First-principles data

SmBi2 (space group Cmcm) by r2SCAN => density ρ 10.33 g cm⁻³, signed distance to the hull of all other phases (positive above) 85 meV/atom, total density of states (TDOS) at E_F 0.46 per eV per atom